cubic cesium hexafluoroaluminate in Fm3̄m, neutral vacant Al site, cell size N_atoms = 40 by r2SCAN → net spin magnetisation per cell 3 μ_B, max. atomic spin moment ms 0.406 μ_B
InGa7Se8 in P1, neutral Ga vacancy (site 4 of 7), 32-atom cell by PBE+D4 (remark: doubtful) → net spin magnetisation per cell 0.214 μ_B, max. atomic spin moment ms 0.065 μ_B